Crystal & Space group & Functional & Remark & Magnetic moment [Bohr magnetons per atom] \\
\hline
tetragonal ZrMnPt & P4/nmm, no. 129 & HSE06 & not the ground state & 1.6 \\